* B3Si in C2/m, boron-site zinc (site 4 of 4), 1 in 48: r2SCAN+D4 total spin magnetic moment of the cell 1 Bohr magnetons, highest spin magnetic moment among all atomic sites 0.135 Bohr magnetons
* SrO2 in Cmcm, (100) surface, 7.7 Å film: r2SCAN+D3(BJ) electron affinity χ 1.35 eV
* Pt7Cu in Fm-3m, copper-site antimony, 1 in 4: OFR2 (remark: doubtful) electronic DOS in a window of about ±0.4 eV centered on the Fermi energy 1.119 states/eV per atom
* IrZn2Ge in P63/mmc: MACE-MPA-0 (machine-learned potential) elastic stiffness c44 39.12 GPa, Poisson's ratio νH in the Hill approximation 0.375, isotropic aggregate VP 4.279 km/s, transverse sound velocity vt of the polycrystalline aggregate 1.915 km/s, θD from the mean sound velocity 256.3 K